| compound | space group | system | method | remark | result |
|---|---|---|---|---|---|
| Mg4Ti2SiGeN8 | Pm | - | AM05 | doubtful: it includes the strain energy of another functional's geometry | E_form -1.2 eV per atom |
| tetragonal Cu3 Pt4 W1 | #139 | - | DFT (LDA) | - | calculated band gap E_g 0.0 eV |
| La2Zn2In3 | P21/m | - | vdW-DF2 | - | N(E) within ~0.4 eV of E_F 0.534 states/eV per atom |
| rhombohedral Al5 Co2(112̄0) | #166 | d_slab = 5.5 Å | DFT-PBEsol | - | net magnetization 0.2 μB per atom |